Computed values

Compound, Space group, System, Theory, Result
Ga6PAs5, P3m1, -, PBEsol+D3(BJ), calculated Eg (direct) 0.628 eV
SnPtS₄, Imma, +1.5% shear strain between [100] and [010], PBE, calculated VBM–CBM gap 0.8 eV
RuCo₃Si₄, R3, +4.5% biaxial strain in the (10-10) plane, AM05, magnetization M 0.0 μB per atom
CoSb₂Se₄, -, 2D sheet, PBE, calculated VBM–CBM gap 0.0 eV